hybrid DFT (HSE06) run on MgLa2YO (P4/mmm), neutral Mg vacancy, 40-atom cell, from the pure elements (remark: doubtful: it includes the strain energy of another functional's geometry) finished: formation enthalpy = 2.16 eV
MACE-MPA-0 (machine-learned potential) run on CaYZn10 (Pmmm), neutral calcium self-interstitial (Ca_i), 24-atom cell, from the pure elements finished: formation enthalpy = 2.31 eV
vdW-DF2 run on IrY5Zn4 (P4/mmm), neutral zinc on the yttrium site (ZnY) (site 3 of 3), 40-atom cell, from the pure elements (remark: doubtful: it includes the strain energy of another functional's geometry) finished: formation enthalpy = 1.31 eV
PET-OMat-S (machine-learned potential) run on Al3CoLa3Sn2 (P31m), neutral vacancy on the lanthanum sublattice (VLa), 27-atom cell, from the pure elements finished: formation enthalpy = 3.04 eV
MS0 run on Mg6IrPd2 (P-3m1), neutral Mg vacancy (next to 3 Ir, 7 Mg and 4 Pd), 36-atom cell, from the pure elements (remark: doubtful: it includes the strain energy of another functional's geometry) finished: formation enthalpy = 0.14 eV
hybrid DFT (HSE06) run on SrCaPI (R3m), neutral P vacancy, 28-atom cell, from the pure elements (remark: doubtful: it includes the strain energy of another functional's geometry) finished: formation enthalpy = 4.27 eV
hybrid DFT (HSE06) run on PSnTe2Y4 (P2/m), neutral vacancy on the phosphorus sublattice (VP), 32-atom cell, from the pure elements (remark: doubtful: it includes the strain energy of another functional's geometry) finished: formation enthalpy = 4.42 eV
DFT (PBEsol) run on Ti3VGeSi7 (P2), neutral Ti vacancy (next to 10 Si), 36-atom cell, from the pure elements finished: formation enthalpy = 4.00 eV
PET-MAD-S 1.6 (machine-learned potential) run on Ge7S2Se2Te3 (Cm), neutral copper interstitial defect (Cu_i), 56-atom cell, from the pure elements finished: formation enthalpy = 0.97 eV
DFT (LDA) run on AlNi6Te2 (Cm), neutral aluminum self-interstitial (Al_i), 36-atom cell, from the pure elements (remark: doubtful: it includes the strain energy of another functional's geometry) finished: formation enthalpy = -0.13 eV
r2SCAN+D3(BJ)-ATM run on GeO8Ti2Zr (Cmm2), neutral titanium on the germanium site (TiGe), 48-atom cell, from the pure elements (remark: doubtful: it includes the strain energy of another functional's geometry) finished: formation enthalpy = -4.92 eV
DFT (r2SCAN) run on RbSnBi (P63mc), neutral Sn vacancy, 24-atom cell, from the pure elements (remark: doubtful) finished: formation enthalpy = 1.42 eV
PET-OMat-S (machine-learned potential) run on Hf2Se3TaTe3 (Cm), neutral vacancy on the tellurium sublattice (VTe) (next to 2 Hf and 1 Ta), 27-atom cell, from the pure elements (remark: doubtful: it includes the strain energy of another functional's geometry) finished: formation enthalpy = 2.23 eV
TM run on La2MnPt9 (P4/mmm), neutral vacancy on the platinum sublattice (VPt) (site 2 of 4), 24-atom cell, from the pure elements (remark: doubtful: it includes the strain energy of another functional's geometry) finished: formation enthalpy = 1.01 eV
hybrid DFT (HSE06) run on Mo5N4Ti2V (Pmm2), neutral vacancy on the titanium sublattice (v_Ti) (site 2 of 2), 24-atom cell, from the pure elements (remark: doubtful: it includes the strain energy of another functional's geometry) finished: formation enthalpy = 3.89 eV
DFT (PBEsol) run on Ca2PdPt8Sr (C2/m), neutral platinum on the calcium site (PtCa), 36-atom cell, from the pure elements finished: formation enthalpy = 3.41 eV
r2SCAN+SOC run on Rb3KNa2Bi2 (P3m1), neutral K-on-Rb antisite (next to 4 Bi, 3 Na and 4 Rb), 32-atom cell, from the pure elements (remark: doubtful: it includes the strain energy of another functional's geometry) finished: formation enthalpy = -0.02 eV
MS0 run on C6Si5Sn (P-4m2), neutral hydrogen interstitial defect (H_i), 48-atom cell, from the pure elements (remark: doubtful: it includes the strain energy of another functional's geometry) finished: formation enthalpy = 2.19 eV
DFT (r2SCAN) run on Hf2ZrTaS8 (P2/m), neutral S vacancy (site 4 of 4), 24-atom cell, from the pure elements (remark: doubtful: it includes the strain energy of another functional's geometry) finished: formation enthalpy = 3.20 eV
SevenNet-l3i5 (machine-learned potential) run on Ge2La6STe3 (P-1), neutral vacancy on the lanthanum sublattice (VLa) (next to 3 Ge and 3 Te), 36-atom cell, from the pure elements finished: formation enthalpy = 3.28 eV
r2SCAN+D3(BJ)-ATM run on In2NTi2 (R-3m), neutral oxygen interstitial defect (O_i), 35-atom cell, from the pure elements (remark: doubtful: it includes the strain energy of another functional's geometry) finished: formation enthalpy = -2.88 eV
DFT (PBEsol) run on MgScY2 (P4mm), neutral vacancy on the yttrium sublattice (VY) (next to 4 Sc and 8 Y), 32-atom cell, from the pure elements finished: formation enthalpy = 2.24 eV
DFT (PBEsol) run on AuNi3O (Pm-3m), neutral vacancy on the gold sublattice (VAu), 35-atom cell, from the pure elements finished: formation enthalpy = 1.83 eV
hybrid DFT (HSE06) run on BPd6Y2 (P4/mmm), neutral vacancy on the yttrium sublattice (VY), 36-atom cell, from the pure elements (remark: doubtful: it includes the strain energy of another functional's geometry) finished: formation enthalpy = 3.33 eV
r2SCAN+SOC run on Ta2W3 (R-3m), neutral vacancy on the tungsten sublattice (VW) (next to 4 Ta and 4 W), 35-atom cell, Ta-rich finished: formation enthalpy = 4.18 eV
DFT (LDA) run on Mg2Cd2SeTe3 (C2), neutral Te vacancy (site 1 of 3), 32-atom cell, from the pure elements (remark: doubtful: it includes the strain energy of another functional's geometry) finished: formation enthalpy = 3.07 eV
DFT (r2SCAN) run on NbPd9Ti2 (P4/mmm), neutral vacancy on the palladium sublattice (VPd) (site 3 of 4), 48-atom cell, from the pure elements finished: formation enthalpy = 2.16 eV
AM05 run on AlGa3P2Sb2 (C2), neutral gallium on the antimony site (GaSb), 32-atom cell, from the pure elements (remark: doubtful: it includes the strain energy of another functional's geometry) finished: formation enthalpy = 1.58 eV
DFT (PBEsol) run on Ge7N16Si5 (P1), neutral vacancy on the nitrogen sublattice (VN) (site 10 of 16), 28-atom cell, from the pure elements finished: formation enthalpy = 3.66 eV
DFT (PBEsol) run on Nb12Al3Sn (Pmmm), neutral Nb vacancy (site 5 of 5), 32-atom cell, from the pure elements finished: formation enthalpy = 2.31 eV
GAM run on CaYZn4 (Immm), neutral Ca vacancy, 24-atom cell, from the pure elements (remark: doubtful: it includes the strain energy of another functional's geometry) finished: formation enthalpy = 2.14 eV
DFT (LDA) run on CaCs4F5 (I4/m), neutral vacancy on the cesium sublattice (VCs), 30-atom cell, from the pure elements (remark: doubtful: it includes the strain energy of another functional's geometry) finished: formation enthalpy = 0.63 eV